{"compound": "a parallel bilayer of GaSe sliding from AbbA BccB to AbbA CaaC stacking", "system": "under a vertical pressure of 1 GPa, sites lettered from the bottom, anions in capitals", "method": "DFT-LDA", "remark": "not checked against measurements", "monolayer (1L) 2D stiffness C11 [N/m]": 80.8, "monolayer (1L) 2D stiffness C12 [N/m]": 19.1}